First-principles data

Task: estimate the r²SCAN result for a Ga atom (bonded to 4 O; to 5 O without the defect; 2.37 Å from the defect) at interstitial H (charge +1; as a hydroxyl; nearest metals Ga at 2.3 Å, Ga at 2.4 Å, Ga at 2.6 Å, Zn at 2.6 Å and Zn at 3.0 Å) in amorphous Ga-Zn-O with Ga:Zn = 2:1 (remark: not checked against measurements; a learned potential made the glass; without the cell's charged background, about 0.2 eV higher per unit of positive charge; with the core hole its sign may differ).
Answer: Ga 1s XPS binding energy shift (initial-state approximation) referenced to the mean of all Ga sites in the defect-free film 0.22 eV and initial-state Ga 1s core-level binding energy shift relative to the same atom in the defect-free structure 0.25 eV

Task: estimate the r²SCAN result for a Ga atom (bonded to 4 O and 1 H; to 4 O without the defect; 1.76 Å from the defect) at interstitial H (charge -1; as H on metal; nearest metals Ga at 1.7 Å, Ga at 1.8 Å, Ga at 2.6 Å, Zn at 2.7 Å and In at 3.1 Å) in amorphous multicomponent oxide with In, Ga and Zn cations in a mole ratio of 1:4:1 (remark: not checked against measurements; a learned potential made the glass; usually not the lowest form at this charge; without the cell's charged background, about 0.2 eV higher per unit of positive charge; with the core hole its sign may differ).
Answer: Ga 1s XPS binding energy shift (initial-state approximation) referenced to the mean of all Ga sites in the defect-free film 0.22 eV and initial-state Ga 1s core-level binding energy shift relative to the same atom in the defect-free structure -0.12 eV

Task: estimate the r²SCAN result for a Ga atom (neighbours O at 1.77, 1.78 and 1.78 Å; nearest metal Ga at 2.88 Å; 2.45 Å from the defect) at an O vacancy (charge +2; the missing O was bonded to 3 Ga; nearest metals Ga at 2.1 Å, Ga at 2.4 Å, Ga at 2.5 Å, In at 3.2 Å and Ga at 3.3 Å) in amorphous In-Ga oxide (In:Ga = 1:2) (remark: not checked against measurements; a learned potential made the glass; without the cell's charged background, about 0.2 eV higher per unit of positive charge; with the core hole its sign may differ).
Answer: Ga 1s XPS binding energy shift (initial-state approximation) referenced to the mean of all Ga sites in the defect-free film 0.91 eV and initial-state Ga 1s core-level binding energy shift relative to the same atom in the defect-free structure 0.85 eV

Task: estimate the r²SCAN result for a Ga atom (bonded to 5 O; 3.37 Å from the defect) at an O vacancy holding one H (charge -1; as H on metal; the missing O was bonded to 1 In and 2 Ga; nearest metals Ga at 1.7 Å, In at 1.9 Å, Ga at 2.1 Å, Ga at 3.1 Å and Ga at 3.6 Å) in amorphous In-Ga-O with In:Ga = 1:5 (remark: not checked against measurements; a learned potential made the glass; metals trap two of the electrons, and in HSE06 such forms are almost never as stable as charge +1; without the cell's charged background, about 0.2 eV higher per unit of positive charge; with the core hole its sign may differ).
Answer: Ga 1s XPS binding energy shift (initial-state approximation) referenced to the mean of all Ga sites in the defect-free film -0.01 eV and initial-state Ga 1s core-level binding energy shift relative to the same atom in the defect-free structure 0.09 eV

Task: estimate the r²SCAN result for a Ga atom (bonded to 4 O and 1 H; to 4 O without the defect; 1.74 Å from the defect) at an O vacancy with two H 2.7 and 4.2 Å away (charge +2; as one H on metal and a hydroxyl; the missing O was bonded to 3 Ga; the metals nearest to the vacant site are Ga at 2.0 Å, Ga at 2.1 Å, Ga at 2.4 Å, Ga at 2.8 Å and Ga at 3.4 Å) in amorphous Ga-Zn-O with Ga:Zn = 5:1 (remark: not checked against measurements; a learned potential made the glass; without the cell's charged background, about 0.2 eV higher per unit of positive charge; with the core hole its sign may differ).
Answer: Ga 1s XPS binding energy shift (initial-state approximation) referenced to the mean of all Ga sites in the defect-free film 0.27 eV and initial-state Ga 1s core-level binding energy shift relative to the same atom in the defect-free structure 0.14 eV

Task: estimate the r²SCAN result for a Ga atom (bonded to 5 O; 2.99 Å from the defect) at an O vacancy (charge +2; the missing O was bonded to 2 In and 1 Zn; nearest metals In at 2.3 Å, In at 2.5 Å, Zn at 2.8 Å, Ga at 2.9 Å and Ga at 3.0 Å) in amorphous In-Ga-Zn oxide (In:Ga:Zn = 2:1:3) (remark: not checked against measurements; a learned potential made the glass; without the cell's charged background, about 0.2 eV higher per unit of positive charge; with the core hole its sign may differ).
Answer: Ga 1s XPS binding energy shift (initial-state approximation) referenced to the mean of all Ga sites in the defect-free film 0.09 eV and initial-state Ga 1s core-level binding energy shift relative to the same atom in the defect-free structure -0.27 eV

Q: What does r²SCAN give for a Ga atom (bonded to 4 O; 3.14 Å from the defect) at an O vacancy holding one H (charge -1; as H on metal; the missing O was bonded to 2 In, 1 Ga and 1 Zn; nearest metals Ga at 1.6 Å, In at 2.1 Å, In at 2.2 Å, Zn at 2.9 Å and Zn at 3.0 Å) in amorphous multicomponent oxide with In, Ga and Zn cations in a mole ratio of 3:2:1 (remark: not checked against measurements; a learned potential made the glass; it may ionize in a larger cell; metals trap two of the electrons, and in HSE06 such forms are almost never as stable as charge +1; without the cell's charged background, about 0.2 eV higher per unit of positive charge; with the core hole its sign may differ)?
A: The Ga 1s XPS binding energy shift (initial-state approximation) referenced to the mean of all Ga sites in the defect-free film is -0.33 eV and the initial-state Ga 1s core-level binding energy shift relative to the same atom in the defect-free structure is -0.31 eV.

Q: What does r²SCAN give for a Ga atom (bonded to 4 O; 3.20 Å from the defect) at an O vacancy (charge +2; the missing O was bonded to 2 Ga and 1 Zn; nearest metals Zn at 1.8 Å, Ga at 2.0 Å, Ga at 2.4 Å, Ga at 3.0 Å and Zn at 3.2 Å) in amorphous Ga-Zn-O with Ga:Zn = 1:1 (remark: not checked against measurements; a learned potential made the glass; without the cell's charged background, about 0.2 eV higher per unit of positive charge; with the core hole its sign may differ)?
A: The Ga 1s XPS binding energy shift (initial-state approximation) referenced to the mean of all Ga sites in the defect-free film is 0.56 eV and the initial-state Ga 1s core-level binding energy shift relative to the same atom in the defect-free structure is 0.27 eV.

Q: What does r²SCAN give for a Ga atom (bonded to 4 O; 3.42 Å from the defect) at an O vacancy holding two H (charge +2; as one H on metal and a hydroxyl; the missing O was bonded to 4 Zn; nearest metals Zn at 1.8 Å, Zn at 1.9 Å, Zn at 2.1 Å, Zn at 2.4 Å and Zn at 3.4 Å) in amorphous Ga-Zn oxide (Ga:Zn = 1:2) (remark: not checked against measurements; a learned potential made the glass; without the cell's charged background, about 0.2 eV higher per unit of positive charge; with the core hole its sign may differ)?
A: The Ga 1s XPS binding energy shift (initial-state approximation) referenced to the mean of all Ga sites in the defect-free film is -0.05 eV and the initial-state Ga 1s core-level binding energy shift relative to the same atom in the defect-free structure is -0.13 eV.

Q: What does r²SCAN give for a Ga atom (bonded to 4 O; 3.02 Å from the defect) at an O vacancy holding two H (charge 0; as two H on metals; the missing O was bonded to 2 In and 2 Ga; nearest metals Ga at 1.8 Å, In at 2.3 Å, Ga at 2.5 Å, In at 2.6 Å and Ga at 3.5 Å) in amorphous In-Ga-O with In:Ga = 3:1 (remark: not checked against measurements; a learned potential made the glass; with the core hole its sign may differ)?
A: The Ga 1s XPS binding energy shift (initial-state approximation) referenced to the mean of all Ga sites in the defect-free film is 0.02 eV and the initial-state Ga 1s core-level binding energy shift relative to the same atom in the defect-free structure is -0.25 eV.

Q: What does r²SCAN give for a Ga atom (bonded to 5 O; 3.25 Å from the defect) at an O vacancy (charge +2; the missing O was bonded to 3 In; nearest metals In at 2.7 Å, In at 2.7 Å, Ga at 2.8 Å, In at 2.9 Å and In at 3.2 Å) in amorphous In-Ga-O with In:Ga = 1:1 (remark: not checked against measurements; a learned potential made the glass; without the cell's charged background, about 0.2 eV higher per unit of positive charge; with the core hole its sign may differ)?
A: The Ga 1s XPS binding energy shift (initial-state approximation) referenced to the mean of all Ga sites in the defect-free film is -0.18 eV and the initial-state Ga 1s core-level binding energy shift relative to the same atom in the defect-free structure is 0.23 eV.

Task: estimate the r²SCAN result for a Ga atom (bonded to 4 O and 1 H; to 5 O without the defect; 1.77 Å from the defect) at an O vacancy holding one H (charge +1; as H on metal; the missing O was bonded to 1 In, 2 Ga and 1 Zn; nearest metals Ga at 1.8 Å, Zn at 1.8 Å, In at 2.2 Å, Ga at 2.9 Å and In at 3.7 Å) in amorphous multicomponent oxide with In, Ga and Zn cations in a mole ratio of 2:1:1 (remark: not checked against measurements; a learned potential made the glass; without the cell's charged background, about 0.2 eV higher per unit of positive charge; with the core hole its sign may differ).
Answer: Ga 1s XPS binding energy shift (initial-state approximation) referenced to the mean of all Ga sites in the defect-free film 0.51 eV and initial-state Ga 1s core-level binding energy shift relative to the same atom in the defect-free structure 0.08 eV

Task: estimate the r²SCAN result for a Ga atom (bonded to 4 O; 3.45 Å from the defect) at an O vacancy holding two H (charge +2; as one H on metal and a hydroxyl; the missing O was bonded to 3 Ga; nearest metals Ga at 1.7 Å, Ga at 2.1 Å, Ga at 2.9 Å, Ga at 3.3 Å and Ga at 3.4 Å) in a-Ga2O3 (remark: not checked against measurements; a learned potential made the glass; without the cell's charged background, about 0.2 eV higher per unit of positive charge; with the core hole its sign may differ).
Answer: Ga 1s XPS binding energy shift (initial-state approximation) referenced to the mean of all Ga sites in the defect-free film -0.28 eV and initial-state Ga 1s core-level binding energy shift relative to the same atom in the defect-free structure -0.29 eV

Q: What does r²SCAN give for a Ga atom (bonded to 4 O; 3.55 Å from the defect) (the lower in shift of 2 such) at interstitial H (charge +1; as a hydroxyl; nearest metals Zn at 2.4 Å, In at 2.5 Å, Zn at 2.6 Å, Ga at 2.8 Å and Zn at 3.5 Å) in amorphous In-Ga-Zn oxide (In:Ga:Zn = 1:3:2) (remark: not checked against measurements; a learned potential made the glass; without the cell's charged background, about 0.2 eV higher per unit of positive charge; with the core hole its sign may differ)?
A: The Ga 1s XPS binding energy shift (initial-state approximation) referenced to the mean of all Ga sites in the defect-free film is -0.13 eV and the initial-state Ga 1s core-level binding energy shift relative to the same atom in the defect-free structure is 0.11 eV.

Task: estimate the r²SCAN result for a Ga atom (bonded to 5 O; 3.88 Å from the defect) at an O vacancy (charge +2; the missing O was bonded to 4 In; nearest metals In at 2.2 Å, In at 2.4 Å, In at 2.6 Å, In at 2.7 Å and In at 3.5 Å) in amorphous In-Ga-O with In:Ga = 2:1 (remark: not checked against measurements; a learned potential made the glass; without the cell's charged background, about 0.2 eV higher per unit of positive charge; with the core hole its sign may differ).
Answer: Ga 1s XPS binding energy shift (initial-state approximation) referenced to the mean of all Ga sites in the defect-free film -0.37 eV and initial-state Ga 1s core-level binding energy shift relative to the same atom in the defect-free structure 0.18 eV